Simulation summary

We ran WC on monoclinic Ti₆O (titanium oxide) (space group C2/m, monoclinic) and found that its near-Fermi-level density of states (DOS, window half-width ≈ 0.4 eV) is 0.916 states/eV per atom.

We ran DFT-r2SCAN on the (110) face of cubic YAg₂In intermetallic (space group Fm3̄m, cubic) (9.7-Å-thick slab) and found that its near-Fermi-level density of states (DOS, window half-width ≈ 0.2 eV) is 0.556 states/eV per atom.